## clean TiN(100) vs. a-SiO2 with 4.1 OH/nm², initial uptake of HfCl4 after the inhibitor acetylacetone (enol) (100 Pa; a layer with a one-molecule gap in each cell wherever it stays), precursor pressure of 10 Pa
transition-state theory on rev-vdW-DF2//r2SCAN+rVV10 (no better than guessing on published processes) results
remark: this method missed its lab check on sticking probabilities; first steps on ideal surfaces, not a film's selectivity; one patch of a glass that a learned potential made; the slab has a lower form; this approach missed its lab check on selectivity; uptake on TiN(100) is rough
log10 of the uptake rate on TiN(100) over that on SiO2 at 150 °C: 0.1
log10 of the uptake rate on TiN(100) over that on SiO2 at 250 °C: 0.4
log10 of the uptake rate on TiN(100) over that on SiO2 at 350 °C: 0.8